Calculations on Rb2AuBr (space group R-3m, no. 166) with RPA@r2SCAN yield an energy of formation of -1.18 eV per atom. Calculations on Ta3N2S (space group P63/mmc, no. 194) with HSE06 yield a calculated band gap of 0.00 eV. With r2SCAN, we obtain for ordered Be2Zr0.5Ti0.5 (space group Immm, no. 71) (-0.5% isotropic strain within the (001) plane) (remark: without LO-TO splitting) a top optical phonon of 635 cm⁻¹. With HSE06, we obtain for Mg3ZnO4 (space group Pm-3m) (at 5 GPa) a calculated smallest direct gap of 5.541 eV. Calculations on GaAlIn3BAs6 (space group Cm, no. 8) with r2SCANh+SOC yield a volume of 23.6 Å³ per atom. Calculations on Mg4ZrAg (space group P4/mmm, no. 123) with LDA yield a density of states within about 0.2 eV of the Fermi level of 0.546 states/eV per atom. With SCAN+rVV10, we obtain for omega-Zr (space group P6/mmm) a density of states within about 0.2 eV of the Fermi level of 0.923 states/eV per atom and a mean Fermi velocity of 3.425 10⁵ m/s. With r2SCAN, we obtain for ordered Hf0.5Zr0.5Mo2 (space group F-43m, no. 216) a lowest optical phonon at the zone centre (negative if imaginary) of 139.8 cm⁻¹. With LDA (VWN), we obtain for Ti2PtNiGe2 (space group R3m, no. 160) a calculated smallest direct gap of 1.192 eV. Calculations on α-Bi2O3 (under 5 GPa) with LDA yield a calculated smallest direct gap of 2.269 eV. In the lab, Bi2O3 (β, tetragonal, P-421c) at ambient pressure shows a band gap of 2.58 eV. With SCAN, we obtain for ZrTe2 (space group Fd-3m, no. 227) a volume of 32.1 Å³ per atom. With optPBE-vdW, we obtain for Sc4Ru (space group I4/m, no. 87) a density of states within about 0.2 eV of the Fermi level of 1.149 states/eV per atom. With optB88-vdW, we obtain for ZnP2 (space group P63/mmc, no. 194) (remark: without LO-TO splitting) a top optical phonon of 372 cm⁻¹. With PET-OMAD-S (machine-learned potential), we obtain for Na2SrGeBr6 (space group R3, no. 146) (fixed Na2SrSnBr6 cell) a lowest optical phonon at the zone centre (negative if imaginary) of 44.76 cm⁻¹. Calculations on Ta2PdSb3 (space group P-4m2, no. 115) with r2SCAN yield a volume of 20.3 Å³ per atom. With PBEsol, we obtain for Pb3Sn3Se2Te4 (space group C2/m, no. 12) an energy of formation of -0.37 eV per atom. Calculations on α-AgGaO2 (space group R-3m, no. 166) with LDA yield a calculated band gap of 0.78 eV. When AgGaO2 (R-3m) is measured, the band gap is 2.4 eV (α). Calculations on MgYAu2 (space group Fm-3m, no. 225) with LDA yield an energy of formation of -0.81 eV per atom. Calculations on K4PtP2S8 (space group P-1, no. 2) with B3LYP yield an elastic Debye temperature of 143.0 K. Calculations on La2AsTe (space group R-3m) (-1% biaxial strain in the (11-20) plane) with LDA yield a volume of 29.8 Å³ per atom. With HSE06, we obtain for Ge4PbC3 (space group P3m1) a density of states within about 0.2 eV of the Fermi level of 0.093 states/eV per atom. With MACE-MPA-0 (machine-learned potential), we obtain for BaRuRhP2 (space group I-4m2) an elastic constant C44 of 33.97 GPa, a Poisson's ratio (Hill average) of 0.251, a longitudinal speed of sound in a polycrystal of 4.607 km/s, a transverse speed of sound in a polycrystal of 2.657 km/s and an elastic Debye temperature of 321.9 K. Calculations on CaC2 (space group P42/mnm, no. 136) with HSE06 yield a calculated smallest direct gap of 3.481 eV. Calculations on ordered Ba0.5Sr0.5WO4 (space group I-4, no. 82) with r2SCAN yield a static permittivity of 8.8.